* Mg$_{2}$Pd$_{6}$Te [P-62m]: r²SCAN volume 16.2 Å³ per atom
* Ta$_{4}$BP [P4/mcc]: r²SCAN volume 14.5 Å³ per atom